{"compound": "monoclinic ordered In0.8Al0.2Sb(010) surface", "space_group": "Cm", "system": "9.1-Å-thick slab", "method": "r²SCAN", "average nearest-neighbor distance [Å]": 2.762, "film thickness t from the outermost nuclear positions [Å]": 7.587, "minimum interatomic distance [Å]": 2.652}
{"compound": "rhombohedral GeBiSbTe4", "space_group": "R3m", "system": "atomically thin sheet, 1 layer thick", "method": "HSE", "remark": "doubtful", "EA [eV]": 4.22}
{"compound": "zinc-blende cadmium monosulfide(110) surface", "space_group": "F-43m", "system": "10.4-Å-thick slab", "method": "PET-OMat-S (machine-learned potential)", "surface energy [J m-2]": 0.36}
{"compound": "orthorhombic PdPtS2", "space_group": "Pmm2", "method": "PET-OMAD-S (machine-learned potential)", "V/N [Å3/atom]": 18.3}
{"compound": "cubic Ba2RuSnO6", "space_group": "Fm-3m", "method": "r2SCAN+rVV10", "net magnetic moment μ [Bohr magnetons per atom]": 0.22}
{"compound": "triclinic SnSiGeO6", "space_group": "P1", "method": "r²SCAN", "bulk elastic modulus [GPa]": 33}
{"compound": "trigonal CrPtTe2(11-20) surface", "space_group": "P-3m1", "system": "8.3-Å-thick slab", "method": "LDA", "remark": "doubtful: it includes the strain energy of another functional's geometry", "surface energy [J m-2]": 0.63}
{"compound": "orthorhombic ordered W0.5Mo0.5(010) surface", "space_group": "Cmmm", "system": "11.1-Å-thick slab", "method": "GGA-PBEsol", "average nearest-neighbor distance [Å]": 2.662, "film thickness t from the outermost nuclear positions [Å]": 8.731, "minimum interatomic distance [Å]": 2.643}
{"compound": "PbBr2", "space_group": "Cmce", "system": "sheet, 4 layers", "method": "HSE06@PBE", "valence band maximum below the vacuum level [eV]": 7.41}
{"compound": "rhombohedral Sr2LaRuO6", "space_group": "R-3", "system": "neutral lanthanum on the strontium site (La_Sr), 30-atom cell, chemical potentials of the pure elements", "method": "GGA-PBE", "remark": "not the ground state; doubtful: it includes the strain energy of another functional's geometry", "E_form [eV]": -1.54}
{"compound": "tetragonal Li2AgNbS4", "space_group": "P-42m", "method": "SCAN", "V/N [Å3/atom]": 27.4}
{"compound": "cubic Si5C3", "space_group": "P-43m", "method": "MEAM (force field)", "frequency of the highest optical mode at Γ in the computed cell [cm^-1]": 997.1, "ΔE_mix vs. Fd-3m Si and Fd-3m C [meV per atom]": 50.33}
{"compound": "guanajuatite (dibismuth triselenide)", "system": "(001) surface plane, 5.7-Å-thick slab", "method": "HSE06@PBE", "valence band maximum below the vacuum level [eV]": 5.57}
{"compound": "trigonal Ti3Ta3Al2C4", "space_group": "P3m1", "method": "GGA-PBE", "electronic density of states near the Fermi level (within about 0.4 eV) [states/eV per atom]": 0.316}
{"compound": "tetragonal GeTiO4(100) surface", "space_group": "P-421m", "system": "6.8-Å-thick slab", "method": "r²SCAN", "average nearest-neighbor distance [Å]": 1.846, "film thickness t from the outermost nuclear positions [Å]": 6.385, "minimum interatomic distance [Å]": 1.817}
{"compound": "monoclinic CuGaI4", "space_group": "C2/m", "system": "atomically thin sheet, 1 layer thick", "method": "LDA", "vacuum work function [eV]": 4.92}
{"compound": "MgCu2-type LuAl2", "system": "neutral hydrogen at an interstitial site (H_i), 24-site supercell", "method": "r²SCAN", "largest displacement of a host atom [Å]": 0.073}
{"compound": "orthorhombic ordered Mg0.2Hg0.8Te", "space_group": "F222", "system": "gallium on the mercury site (Ga_Hg) (site 1 of 2), substituted fraction x = 1/12", "method": "PET-OMAD-S (machine-learned potential)", "energy of substitution [eV]": -0.22}
{"compound": "Sr4Al3GaSi4H4", "space_group": "P3m1", "method": "GGA-PBEsol", "V/N [Å3/atom]": 18.3}
{"compound": "trigonal nickel(II) metaphosphate(11-20) surface", "space_group": "P-31m", "system": "9.0-Å-thick slab", "method": "GGA-PBEsol", "remark": "not the ground state", "valence band maximum below the vacuum level [eV]": 6.97}
{"compound": "LiPd", "space_group": "P-6m2", "system": "neutral Li vacancy, 36-atom cell, Li-rich", "method": "rSCAN", "remark": "doubtful: it includes the strain energy of another functional's geometry", "E_form [eV]": 1.03}
{"compound": "orthorhombic LiCu3", "space_group": "Fmmm", "system": "neutral vacancy on the copper sublattice (V_Cu) (site 2 of 2), (110)-oriented, in-plane biaxial strain of -0.5%, supercell size 32 atoms", "method": "RPBE", "electronic density of states near the Fermi level (within about 0.4 eV) [states/eV per atom]": 0.326}
{"compound": "monoclinic Ga2AlAs3", "space_group": "Cm", "system": "neutral gallium on the arsenic site (Ga_As) (next to 1 Al and 3 Ga), 30-atom cell, chemical potentials of the pure elements", "method": "GGA-PBE", "remark": "doubtful: it includes the strain energy of another functional's geometry", "E_form [eV]": 2.15}
{"compound": "Ga3Al3AsP5", "space_group": "Cm", "method": "PBE+D3(BJ)", "remark": "doubtful", "effective mass of electrons [m_e]": 0.36}